TiZr4C5 (space group C2/m, No. 12) by rev-vdW-DF2 => density of states within about 0.4 eV of the Fermi energy 0.169 states/eV per atom
ZrCo4Ge6 (space group I-42m) by N12 => density of states within about 0.4 eV of the Fermi energy 0.564 states/eV per atom
Os2U (space group P6_3/mmc, No. 194) by PBEsol+SOC => density of states within about 0.4 eV of the Fermi energy 1.715 states/eV per atom
Hf2Mo2C3Si (space group P3m1), P substituting for C (site 1 of 6), 5.56% P by r2SCAN-L => density of states within about 0.4 eV of the Fermi energy 0.405 states/eV per atom
GaZn3La2Ge4 (space group P-4m2, No. 115) by HSE03 => density of states within about 0.4 eV of the Fermi energy 0.288 states/eV per atom
rock-salt LaSb (space group Fm-3m), neutral Sb vacancy, 32-atom cell by v2-sregTM => density of states within about 0.4 eV of the Fermi energy 0.315 states/eV per atom
PtSnS3Te (space group Cm, No. 8), substitutional arsenic on the tellurium site (As_Te) (site 1 of 2), 1 in 4 by HSE06+D3(BJ) => density of states within about 0.4 eV of the Fermi energy 0.103 states/eV per atom
AlFe3Hf2 (space group P6_3/mmc, No. 194) by r2SCAN => density of states within about 0.4 eV of the Fermi energy 0.603 states/eV per atom, spin polarization P close to the Fermi level -11.76 %, largest single-site spin moment (m_max) 2.102 Bohr magnetons
Bi6Te7S (space group Cm) by r2SCAN+D3(BJ) => density of states within about 0.4 eV of the Fermi energy 0.408 states/eV per atom
MnNb2Si2 (space group P4/mbm, No. 127), substitutional germanium on the silicon site (Ge_Si), 1 in 12 by HSE12s (remark: not the ground state) => density of states within about 0.4 eV of the Fermi energy 0.323 states/eV per atom, spin polarization P close to the Fermi level 57.56 %, total magnetization of the cell 19.34 Bohr magnetons, largest single-site spin moment (m_max) 4.170 Bohr magnetons
Ti4Hf4C5 (space group R3m, No. 160), substitutional chlorine on the carbon site (Cl_C) (site 3 of 3), 1 in 10 by HISS => density of states within about 0.4 eV of the Fermi energy 0.300 states/eV per atom
Ba7Ca (space group Fm-3m) by PBEsol => density of states within about 0.4 eV of the Fermi energy 1.666 states/eV per atom